amorphous In-Ga-Zn oxide (In:Ga:Zn = 1:2:1), In atom (bonded to 5 O; to 6 O without the defect; 2.31 Å from the defect) at an O vacancy holding one H (charge -1; as H on metal; the missing O was bonded to 2 In and 1 Ga; nearest metals Zn at 1.6 Å, Ga at 1.7 Å, In at 2.3 Å, In at 2.5 Å and In at 3.7 Å) by r²SCAN (remark: such values missed their lab check, which had only other elements; a learned potential made the glass; metals trap two of the electrons, and in HSE06 such forms are almost never as stable as charge +1; the sign means little, as η is near 1) -> ¹¹⁵In NQCC (C_Q) 58 MHz, asymmetry parameter of the nuclear quadrupole interaction 0.93
amorphous In2O3, In atom (bonded to 5 O; to 6 O without the defect; 2.64 Å from the defect) at an O vacancy (charge 0; the missing O was bonded to 4 In; nearest metals In at 1.7 Å, In at 2.2 Å, In at 2.3 Å, In at 2.6 Å and In at 3.8 Å) by HSE06 on r²SCAN geometries (remark: such values missed their lab check, which had only other elements; a learned potential made the glass; it may ionize in a larger cell; includes a lasting rearrangement of the glass) -> ¹¹⁵In NQCC (C_Q) -345 MHz
a-In-Zn-O (cation ratio In:Zn = 1:1), In atom (bonded to 5 O; 2.60 Å from the defect) at an O vacancy holding one H (charge +1; as H on metal; the missing O was bonded to 3 In; nearest metals In at 1.9 Å, In at 2.3 Å, In at 2.6 Å, Zn at 3.3 Å and Zn at 3.3 Å) by HSE06 on r²SCAN geometries (remark: such values missed their lab check, which had only other elements; a learned potential made the glass; includes a lasting rearrangement of the glass) -> ¹¹⁵In NQCC (C_Q) 370 MHz
amorphous indium gallium zinc oxide with an atomic ratio of In:Ga:Zn = 2:3:1, In atom (neighbours O at 2.15, 2.20, 2.21, 2.21 and 2.45 Å; H at 1.83 Å; nearest metal In at 3.00 Å; 1.83 Å from the defect) at an O vacancy holding two H (charge 0; as two H on metals; the missing O was bonded to 1 In and 2 Ga; nearest metals Ga at 1.8 Å, In at 2.2 Å, Ga at 2.4 Å, Ga at 3.4 Å and Ga at 3.8 Å) by HSE06 on r²SCAN geometries (remark: such values missed their lab check, which had only other elements; a learned potential made the glass) -> ¹¹⁵In NQCC (C_Q) -281 MHz, asymmetry parameter of the nuclear quadrupole interaction 0.27
InGaZnO4 in a low-density amorphous state at 4.75 g/cm³, In atom (bonded to 4 O and 1 H; to 5 O without the defect; 2.12 Å from the defect) at an O vacancy holding one H (charge +1; as H on metal; the missing O was bonded to 2 In and 1 Ga; nearest metals Ga at 1.7 Å, In at 2.2 Å, In at 2.3 Å, Ga at 3.0 Å and Zn at 3.1 Å) by HSE06 on r²SCAN geometries (remark: such values missed their lab check, which had only other elements; a learned potential made the glass) -> ¹¹⁵In NQCC (C_Q) 248 MHz
amorphous indium gallium zinc oxide with an atomic ratio of In:Ga:Zn = 2:1:3, In atom (neighbours O at 2.04, 2.15, 2.22 and 2.24 Å; H at 1.78 Å; nearest metal Ga at 3.07 Å; 1.78 Å from the defect) at an O vacancy holding one H (charge -1; as H on metal; the missing O was bonded to 2 In and 1 Ga; nearest metals In at 1.9 Å, Ga at 1.9 Å, In at 2.4 Å, Zn at 2.6 Å and Zn at 3.3 Å) by r²SCAN (remark: such values missed their lab check, which had only other elements; a learned potential made the glass; it may ionize in a larger cell; metals trap two of the electrons, and in HSE06 such forms are almost never as stable as charge +1; the sign means little, as η is near 1) -> ¹¹⁵In NQCC (C_Q) -268 MHz, asymmetry parameter of the nuclear quadrupole interaction 0.96
amorphous In-Zn oxide (In:Zn = 2:1), In atom (bonded to 5 O; 3.57 Å from the defect) at interstitial H (charge +1; as a hydroxyl; nearest metals Zn at 2.5 Å, In at 2.6 Å, In at 2.7 Å, In at 3.1 Å and Zn at 3.1 Å) by r²SCAN (remark: such values missed their lab check, which had only other elements; a learned potential made the glass; includes a lasting rearrangement of the glass) -> ¹¹⁵In NQCC (C_Q) 277 MHz, asymmetry parameter of the nuclear quadrupole interaction 0.36
a-In-Zn-O (cation ratio In:Zn = 1:2), In atom (bonded to 5 O; to 4 O without the defect; 3.88 Å from the defect) at interstitial H (charge -1; as a hydroxyl; nearest metals Zn at 2.4 Å, Zn at 2.4 Å, In at 2.6 Å, In at 2.7 Å and Zn at 2.7 Å) by LAK on r²SCAN geometries (remark: such values missed their lab check, which had only other elements; a learned potential made the glass; it may ionize in a larger cell; metals trap two of the electrons, and in HSE06 such forms are almost never as stable as charge +1; includes a lasting rearrangement of the glass) -> ¹¹⁵In NQCC (C_Q) 233 MHz
amorphous In-Zn oxide (In:Zn = 5:1), In atom (bonded to 6 O at 2.05 to 2.62 Å), defect-free, quenched sample 4 by r²SCAN (remark: such values missed their lab check, which had only other elements; a learned potential made the glass) -> ¹¹⁵In NQCC (C_Q) 288 MHz, asymmetry parameter of the nuclear quadrupole interaction 0.84
amorphous In-Ga oxide (In:Ga = 2:1), In atom (bonded to 6 O; 2.61 Å from the defect) at interstitial H (charge -1; as a hydroxyl; nearest metals In at 2.6 Å, In at 2.6 Å, In at 2.6 Å, Ga at 2.8 Å and In at 2.9 Å) by HSE06 on r²SCAN geometries (remark: such values missed their lab check, which had only other elements; a learned potential made the glass; it may ionize in a larger cell; metals trap two of the electrons, and in HSE06 such forms are almost never as stable as charge +1; the sign means little, as η is near 1) -> ¹¹⁵In NQCC (C_Q) -185 MHz
amorphous In-Ga oxide (In:Ga = 1:2), In atom (bonded to 6 O; 3.69 Å from the defect) at interstitial H (charge -1; as H on metal; nearest metals Ga at 1.6 Å, In at 1.9 Å, Ga at 2.9 Å, Ga at 3.3 Å and In at 3.6 Å) by LAK on r²SCAN geometries (remark: such values missed their lab check, which had only other elements; a learned potential made the glass; usually not the lowest form at this charge) -> ¹¹⁵In NQCC (C_Q) 100 MHz
amorphous In-Ga-Zn oxide (In:Ga:Zn = 3:2:1), In atom (bonded to 5 O; 3.95 Å from the defect) at interstitial H (charge +1; as a hydroxyl; nearest metals Zn at 2.4 Å, In at 2.5 Å, Zn at 2.5 Å, Ga at 2.6 Å and Zn at 2.7 Å) by r²SCAN (remark: such values missed their lab check, which had only other elements; a learned potential made the glass) -> ¹¹⁵In NQCC (C_Q) 290 MHz, asymmetry parameter of the nuclear quadrupole interaction 0.17
amorphous In-Ga-Zn oxide (In:Ga:Zn = 4:1:1), In atom (bonded to 5 O and 1 H; to 6 O without the defect; 2.03 Å from the defect) at an O vacancy holding two H (charge +2; as one H on metal and a hydroxyl; the missing O was bonded to 4 In; nearest metals In at 2.1 Å, In at 2.3 Å, In at 2.5 Å, In at 2.6 Å and Ga at 3.3 Å) by LAK on r²SCAN geometries (remark: such values missed their lab check, which had only other elements; a learned potential made the glass) -> ¹¹⁵In NQCC (C_Q) -179 MHz
amorphous In-Ga oxide (In:Ga = 3:1), In atom (bonded to 6 O; 3.96 Å from the defect) at an O vacancy holding one H (charge +1; as H on metal; the missing O was bonded to 3 In and 1 Ga; nearest metals In at 2.1 Å, Ga at 2.2 Å, In at 2.2 Å, In at 2.5 Å and In at 3.4 Å) by r²SCAN (remark: such values missed their lab check, which had only other elements; a learned potential made the glass) -> ¹¹⁵In NQCC (C_Q) -247 MHz, asymmetry parameter of the nuclear quadrupole interaction 0.16
amorphous indium gallium zinc oxide with an atomic ratio of In:Ga:Zn = 3:1:1, In atom (bonded to 5 O at 2.09 to 2.23 Å), quenched, defect-free, sample ID 5 by r²SCAN (remark: such values missed their lab check, which had only other elements; a learned potential made the glass) -> ¹¹⁵In NQCC (C_Q) -213 MHz, asymmetry parameter of the nuclear quadrupole interaction 0.61
amorphous indium gallium zinc oxide with an atomic ratio of In:Ga:Zn = 5:1:6, In atom (bonded to 5 O; 2.64 Å from the defect) at an O vacancy holding one H (charge -1; as H on metal; the missing O was bonded to 3 In and 1 Ga; nearest metals In at 2.2 Å, In at 2.6 Å, Ga at 2.7 Å, In at 2.8 Å and In at 3.3 Å) by HSE06 on r²SCAN geometries (remark: such values missed their lab check, which had only other elements; a learned potential made the glass; it may ionize in a larger cell; metals trap two of the electrons, and in HSE06 such forms are almost never as stable as charge +1) -> ¹¹⁵In NQCC (C_Q) -346 MHz
a-In-Ga-O (cation ratio In:Ga = 1:1), In atom (bonded to 5 O; 3.45 Å from the defect) at an O vacancy with one H 2.1 Å away (charge -1; as H on metal; the missing O was bonded to 1 In and 2 Ga; the metals nearest to the vacant site are Ga at 1.4 Å, In at 1.7 Å, Ga at 2.5 Å, Ga at 3.4 Å and Ga at 3.4 Å) by HSE06 on r²SCAN geometries (remark: such values missed their lab check, which had only other elements; a learned potential made the glass; the structure isn't a minimum in HSE06; metals trap two of the electrons, and in HSE06 such forms are almost never as stable as charge +1) -> ¹¹⁵In NQCC (C_Q) -243 MHz
amorphous In-Ga-Zn oxide (In:Ga:Zn = 1:1:2), In atom (bonded to 5 O; to 6 O without the defect; 2.33 Å from the defect) at an O vacancy (charge +2; the missing O was bonded to 2 In and 1 Ga; nearest metals In at 2.3 Å, In at 2.3 Å, Ga at 3.2 Å, Ga at 3.3 Å and Ga at 3.3 Å) by HSE06 on r²SCAN geometries (remark: such values missed their lab check, which had only other elements; a learned potential made the glass; includes a lasting rearrangement of the glass) -> ¹¹⁵In NQCC (C_Q) 307 MHz
amorphous indium gallium zinc oxide with an atomic ratio of In:Ga:Zn = 1:4:1, In atom (bonded to 6 O; 2.82 Å from the defect) at interstitial H (charge +1; as a hydroxyl; nearest metals Ga at 2.3 Å, In at 2.8 Å, Ga at 3.0 Å, Zn at 3.1 Å and Ga at 3.2 Å) by HSE06 on r²SCAN geometries (remark: such values missed their lab check, which had only other elements; a learned potential made the glass; includes a lasting rearrangement of the glass) -> ¹¹⁵In NQCC (C_Q) 294 MHz
amorphous indium gallium zinc oxide with an atomic ratio of In:Ga:Zn = 3:1:2, In atom (bonded to 5 O; 3.86 Å from the defect) at an O vacancy holding two H (charge 0; as two H on metals; the missing O was bonded to 4 In; nearest metals In at 2.1 Å, In at 2.2 Å, In at 2.5 Å, In at 2.5 Å and Ga at 3.6 Å) by LAK on r²SCAN geometries (remark: such values missed their lab check, which had only other elements; a learned potential made the glass) -> ¹¹⁵In NQCC (C_Q) -182 MHz
amorphous indium gallium zinc oxide with an atomic ratio of In:Ga:Zn = 5:1:3, In atom (bonded to 6 O at 2.15 to 2.20 Å), quenched, defect-free, sample ID 5 by HSE06 on r²SCAN geometries (remark: such values missed their lab check, which had only other elements; a learned potential made the glass) -> ¹¹⁵In NQCC (C_Q) 105 MHz
amorphous In-Ga-Zn oxide (In:Ga:Zn = 1:3:2), In atom (bonded to 6 O; 3.84 Å from the defect) at interstitial H (charge -1; as a hydroxyl; nearest metals Zn at 2.4 Å, Zn at 2.4 Å, Zn at 2.4 Å, Ga at 2.6 Å and In at 2.7 Å) by LAK on r²SCAN geometries (remark: such values missed their lab check, which had only other elements; a learned potential made the glass; metals trap two of the electrons, and in HSE06 such forms are almost never as stable as charge +1; includes a lasting rearrangement of the glass; the sign means little, as η is near 1) -> ¹¹⁵In NQCC (C_Q) 188 MHz
amorphous indium gallium zinc oxide with an atomic ratio of In:Ga:Zn = 10:1:1, In atom (bonded to 6 O; 3.74 Å from the defect) at an O vacancy holding one H (charge -1; as H on metal; the missing O was bonded to 4 In; nearest metals In at 1.7 Å, In at 1.9 Å, In at 2.6 Å, In at 2.6 Å and In at 4.0 Å) by r²SCAN (remark: such values missed their lab check, which had only other elements; a learned potential made the glass; it may ionize in a larger cell; metals trap two of the electrons, and in HSE06 such forms are almost never as stable as charge +1) -> ¹¹⁵In NQCC (C_Q) 162 MHz, asymmetry parameter of the nuclear quadrupole interaction 0.79
a-In-Zn-O (cation ratio In:Zn = 1:3), In atom (bonded to 6 O at 2.13 to 2.26 Å), quenched, defect-free, sample ID 5 by HSE06 on r²SCAN geometries (remark: such values missed their lab check, which had only other elements; a learned potential made the glass) -> ¹¹⁵In NQCC (C_Q) -162 MHz
amorphous In-Ga oxide (In:Ga = 1:5), In atom (with a share of the trapped electrons; neighbours O at 2.10, 2.14 and 2.34 Å; H at 2.43 Å; nearest metal Ga at 2.48 Å; 1.84 Å from the defect) at an O vacancy holding one H (charge -1; as H on metal; the missing O was bonded to 1 In and 2 Ga; nearest metals In at 1.8 Å, Ga at 2.0 Å, Ga at 2.2 Å, Ga at 3.3 Å and Ga at 3.5 Å) by r²SCAN (remark: such values missed their lab check, which had only other elements; a learned potential made the glass; metals trap two of the electrons, and in HSE06 such forms are almost never as stable as charge +1) -> ¹¹⁵In NQCC (C_Q) -459 MHz, asymmetry parameter of the nuclear quadrupole interaction 0.60
amorphous indium gallium zinc oxide with an atomic ratio of In:Ga:Zn = 2:1:2, In atom (bonded to 5 O; 3.67 Å from the defect) at interstitial H (charge +1; as a hydroxyl; nearest metals Zn at 2.5 Å, Zn at 2.5 Å, Ga at 2.5 Å, In at 2.7 Å and In at 3.2 Å) by r²SCAN (remark: such values missed their lab check, which had only other elements; a learned potential made the glass) -> ¹¹⁵In NQCC (C_Q) 143 MHz, asymmetry parameter of the nuclear quadrupole interaction 0.62